Within HSE06, a neutral V$_\text{Se}$ center (3-fold site) in Mo$_{6}$SnSe$_{8}$ Chevrel phase (simulation box of 30 atoms) is found to have a density of states within about 0.4 eV of the Fermi level of 0.313 states/eV per atom.
the SrIrZn$_{2}$(11$\bar{2}$0) surface (R$\bar{3}$m) (t$_{film}$ = 6.4 Å) was studied in PET-OMAD-S (machine-learned potential) (remark: doubtful: the cell's symmetry or starting geometry may have kept it from a lower structure), where its surface energy equals 1.2 J/m2.
Within r2SCAN, O substituting for N in Sr4N2HBr (R-3m) (1 in 8) is found to have a lattice constant a of 3.860 Å, a lattice constant c of 40.85 Å, a mean distance from the doped site to its 6 nearest neighbours of 2.635 Å and a change in volume per atom of -0.815 %.
The (110) surface of SrMgLaIn (F-43m) (14.0 Å film) was studied in PBEsol, where its surface energy equals 0.7 J/m2.
the La$_{6}$CO$_{5}$(010) surface (C2/m) (t$_{film}$ = 10.9 Å) was studied in PBEsol, where its density of states within about 0.2 eV of the Fermi level equals 0.614 states/eV per atom.
A Sn$_\text{Al}$ center in Sr$_{3}$ZrAl$_{2}$O$_{9}$ (P$\bar{3}$m1) (1 out of 4) was studied in PBEsol, where its substitution energy equals 2.1 eV.
the Ti$_{2}$NbIn(001) surface (Cmcm) (t$_{film}$ = 4.7 Å) was studied in r2SCAN+SOC (remark: doubtful: the cells may differ in a second way, such as a distortion that only some of them made, so their differences needn't come from the stated change), where its work function equals 4.4 eV.
A Ge$_\text{Si}$ center in Ba$_{3}$Ga$_{4}$Si$_{2}$ (C2/m) (1 out of 6) was studied in r2SCAN+SOC, where its density of states within about 0.4 eV of the Fermi level equals 0.415 states/eV per atom.
Pb substituting for In (site 4 of 6) in In6PAs4Sb (P3m1) (1 in 18) was studied in r2SCAN, where its lattice constant a equals 4.370 Å, its lattice constant c equals 21.39 Å, its mean distance from the doped site to its 4 nearest neighbours equals 2.831 Å and its change in volume per atom equals 1.205 %.
A neutral V$_\text{Ge}$ center in GeSiO$_{4}$ (P$\bar{4}$2$_{1}$m) (simulation box of 24 atoms) was studied in PBEsol+D3 (remark: doubtful: the moment doesn't fit the electron count, so bands are partly filled on this k-mesh), where its net spin moment of the cell equals 3.656 μB and its largest spin moment on one atom equals 0.345 μB.
Within HSE06+D3(BJ), a N$_\text{S}$ center (site 1 of 4) in Bi$_{5}$SbS$_{4}$Te$_{5}$ (P3m1) (1 out of 12) (remark: doubtful) is found to have a substitution energy of 3.2 eV.
Cu$_{2}$Sb$_{2}$Se$_{5}$ (C2/m) was studied in r2SCAN+D3(BJ), where its mean spacing of the layers equals 8.631 Å.